Simulation summary

the gas-phase dissociative ionization e⁻ + SiMeF → SiMe⁺ + F + 2 e⁻; PBE0-D3(BJ)//ωB97X-D3(BJ) (remark: not checked against measurements); thermochemical threshold at 0 K: 13.20 eV
gas-phase dissociative electron attachment e⁻ + NiCpH → NiH⁻ + Cp; CCSD(T)//ωB97X-D3(BJ) (remark: not checked against measurements; a ground state's spin is unsure); thermochemical threshold at 0 K: 2.71 eV
electron-attachment-induced cleavage of vapor-phase SnHBr3 into neutral SnBr3 and the atomic hydrogen anion; r2SCAN-D4//ωB97X-D3(BJ) (remark: not checked against measurements); thermochemical threshold at 0 K: 1.97 eV
the gas-phase dissociative ionization e⁻ + GeCl3(StBu) → GeCl3 + StBu⁺ (rearranged) + 2 e⁻; PBE0-D3(BJ)//ωB97X-D3(BJ) (remark: not checked against measurements); thermochemical threshold at 0 K: 9.32 eV
the gas-phase dissociative electron attachment e⁻ + SeCl(OMe) → SeCl + OCH3⁻; CCSD(T)//ωB97X-D3(BJ) (remark: not checked against measurements); thermochemical threshold at 0 K: 0.85 eV
free-electron attachment to vapor-phase CH3CF=CH2 with dissociation into CH3CCH2 and F⁻, parent molecule: 2-fluoropropene; B2GP-PLYP-D3(BJ)//ωB97X-D3(BJ) (remark: not checked against measurements); thermochemical threshold at 0 K: 1.91 eV
the gas-phase dissociative ionization e⁻ + AlMe2(NMe2) → AlMe2 + NMe2⁺ + 2 e⁻; ωB97M-V//ωB97X-D3(BJ) (remark: not checked against measurements; a ground state's spin is unsure; the ion is taken intact, though it has a lower isomer); thermochemical threshold at 0 K: 12.97 eV
gas-phase ion-pair dissociation e⁻ + GaH2Br → GaH2⁺ + Br⁻ + e⁻; ωB97M-V//ωB97X-D3(BJ) (remark: not checked against measurements); thermochemical threshold at 0 K: 7.62 eV
gas-phase dissociative ionization e⁻ + MeCN → CH2CN⁺ + H + 2 e⁻, parent molecule: acetonitrile; B2GP-PLYP-D3(BJ)//ωB97X-D3(BJ) (remark: this method's mean absolute error is over its lab check's limit); thermochemical threshold at 0 K: 14.23 eV
the gas-phase dissociative electron attachment e⁻ + IrO2Br → IrO2⁻ + Br; CCSD(T)//ωB97X-D3(BJ) (remark: not checked against measurements; some of this molecule's thresholds have a large triples correction); thermochemical threshold at 0 K: -0.61 eV
the gas-phase dissociative electron attachment e⁻ + P(SiH3)3 → P(SiH3)2 + SiH3⁻; r2SCAN-D4//ωB97X-D3(BJ) (remark: not checked against measurements); thermochemical threshold at 0 K: 1.66 eV
the gas-phase dissociative electron attachment e⁻ + InMe2(hfac) → InMe(hfac)⁻ + CH3, hfac: hexafluoroacetylacetonato; r2SCAN-D4//ωB97X-D3(BJ) (remark: not checked against measurements); thermochemical threshold at 0 K: 0.34 eV
the gas-phase dissociative ionization e⁻ + BH(NEt2) → BH + NEt2⁺ (rearranged) + 2 e⁻; B2GP-PLYP-D3(BJ)//ωB97X-D3(BJ) (remark: not checked against measurements); thermochemical threshold at 0 K: 9.77 eV
gas-phase ion-pair formation e⁻ + SiH(OEt)3 → Si(OEt)3⁺ + H⁻ + e⁻; B2GP-PLYP-D3(BJ)//ωB97X-D3(BJ) (remark: not checked against measurements); thermochemical threshold at 0 K: 9.25 eV
the gas-phase dissociative electron attachment e⁻ + NiOBr → NiO⁻ + Br; ωB97M-V//ωB97X-D3(BJ) (remark: not checked against measurements; a ground state's spin is unsure); thermochemical threshold at 0 K: 1.56 eV
gas-phase DI channel e⁻ + NbCl5(NH3) → 2e⁻ + NbCl4(NH3)⁺ + Cl; PBE0-D3(BJ)//ωB97X-D3(BJ) (remark: not checked against measurements); thermochemical threshold at 0 K: 10.28 eV
gas-phase dissociative ionization e⁻ + AlMe(dmae) → AlMe + dmae⁺ (rearranged) + 2 e⁻, dmae: 2-dimethylaminoethoxo; r2SCAN-D4//ωB97X-D3(BJ) (remark: not checked against measurements); thermochemical threshold at 0 K: 9.24 eV
gas-phase dissociative ionization e⁻ + TiMeF → TiF + CH3⁺ + 2 e⁻; CCSD(T)//ωB97X-D3(BJ) (remark: not checked against measurements); thermochemical threshold at 0 K: 12.66 eV
CoF(CO)2⁻ + CO⁺ ion-pair channel of gas-phase CoF(CO)3 under electron impact; PBE0-D3(BJ)//ωB97X-D3(BJ) (remark: not checked against measurements; a ground state's spin is unsure); thermochemical threshold at 0 K: 13.29 eV
gas-phase dissociative electron attachment e⁻ + GaMe2(StBu) → GaMe(StBu)⁻ + CH3; B2GP-PLYP-D3(BJ)//ωB97X-D3(BJ) (remark: not checked against measurements); thermochemical threshold at 0 K: 1.50 eV
gas-phase ion-pair dissociation e⁻ + MoCl2Br3 → MoCl2Br2⁺ + Br⁻ + e⁻; PBE0-D3(BJ)//ωB97X-D3(BJ) (remark: not checked against measurements); thermochemical threshold at 0 K: 6.58 eV
gas-phase DI channel e⁻ + WFCl3 → 2e⁻ + WFCl2⁺ + Cl; CCSD(T)//ωB97X-D3(BJ) (remark: not checked against measurements; a ground state's spin is unsure); thermochemical threshold at 0 K: 12.02 eV
the gas-phase dissociative ionization e⁻ + Co(acac)2 → Co(acac) + acac⁺ (rearranged) + 2 e⁻, acac: acetylacetonato; B2GP-PLYP-D3(BJ)//ωB97X-D3(BJ) (remark: not checked against measurements; spin-contaminated; an electronic state is unsure); thermochemical threshold at 0 K: 13.46 eV
the gas-phase ion-pair formation e⁻ + SnF4(NH3) → SnF4⁻ + NH3⁺ + e⁻; r2SCAN-D4//ωB97X-D3(BJ) (remark: not checked against measurements); thermochemical threshold at 0 K: 8.61 eV
gas-phase ion-pair dissociation e⁻ + ZrCl4(PH3) → ZrCl3(PH3)⁺ + Cl⁻ + e⁻; r2SCAN-D4//ωB97X-D3(BJ) (remark: not checked against measurements); thermochemical threshold at 0 K: 7.57 eV
gas-phase dissociative electron attachment e⁻ + ZrCp(NMe2) → Zr(NMe2) + Cp⁻; r2SCAN-D4//ωB97X-D3(BJ) (remark: not checked against measurements; a ground state's spin is unsure); thermochemical threshold at 0 K: 2.79 eV
the gas-phase dissociative electron attachment e⁻ + W(tBu)Cl5 → W(tBu)Cl4⁻ + Cl; B2GP-PLYP-D3(BJ)//ωB97X-D3(BJ) (remark: not checked against measurements); thermochemical threshold at 0 K: -0.73 eV
gas-phase dissociative electron attachment e⁻ + HfMe3 → HfMe2⁻ + CH3; PBE0-D3(BJ)//ωB97X-D3(BJ) (remark: not checked against measurements); thermochemical threshold at 0 K: 2.74 eV
gas-phase dissociative ionization e⁻ + SnH2(NCMe) → SnH(NCMe)⁺ + H + 2 e⁻, NCMe: acetonitrile; B2GP-PLYP-D3(BJ)//ωB97X-D3(BJ) (remark: not checked against measurements); thermochemical threshold at 0 K: 8.42 eV
gas-phase dissociative ionization e⁻ + ZnEtCl → ZnCl⁺ + C2H5 + 2 e⁻; PBE0-D3(BJ)//ωB97X-D3(BJ) (remark: not checked against measurements); thermochemical threshold at 0 K: 11.79 eV
gas-phase dissociative electron attachment e⁻ + MgCp2 → MgCp⁻ + Cp; ωB97M-V//ωB97X-D3(BJ) (remark: not checked against measurements); thermochemical threshold at 0 K: 2.48 eV
the gas-phase dissociative ionization e⁻ + Co(OH) → Co⁺ + OH + 2 e⁻; r2SCAN-D4//ωB97X-D3(BJ) (remark: not checked against measurements); thermochemical threshold at 0 K: 11.57 eV